{"formula": "SnPbSe₂", "sg": "R3m", "case": "nanosheet, 1 monolayer", "xc": "LAK", "remark": "doubtful", "ionization energy [eV]": 5.90}
{"formula": "(10-10) Bi₂BaLi₄ surface", "sg": "R-3m", "case": "7.0-Å-thick slab", "xc": "HSE06", "remark": "doubtful: the cells may differ in a second way, such as a distortion that only some of them made, so their differences needn't come from the stated change", "ionization energy [eV]": 3.08}